Simulation summary

* B7NAs6 (R3): r2SCAN+D4 (remark: doubtful: it includes the strain energy of another functional's geometry) formation energy -0.1 eV/atom
* hexagonal AlNiP (#194): DFT-PBEsol formation energy -0.3 eV/atom